According to r²SCAN, the (10-10) surface of In3Se (R-3m) (3.4 Å film) has a theoretical band gap of 0.00 eV.
According to HSE03, a (10-10) slab of Fe3As (P63/mmc) (film thickness 13.0 Å) (remark: doubtful: it includes the strain energy of another functional's geometry) has a surface energy per unit area of 0.60 J m-2.
At the DD-PBE0 level, Bi substituting for Sn (site 2 of 3) in HfSn3S5Se3 (Pm) (1 in 9) shows a largest atomic spin magnetic moment of 0.131 μ_B.
At the r²SCAN level, a (100) slab of VP (I41md) (film thickness 14.1 Å) shows a mean nearest-neighbour (NN) spacing of 2.344 Å, an extent of the slab's atomic coordinates along the surface normal of 12.71 Å and a shortest nearest-neighbor distance of 2.228 Å.